Calculated properties

PBE0-D3(BJ)//ωB97X-D3(BJ) predicts that the gas-phase dissociative electron attachment e⁻ + AlEtCl2 → AlEtCl + Cl⁻ (remark: not checked against measurements) has a thermochemical threshold E_th(0 K) of 1.44 eV.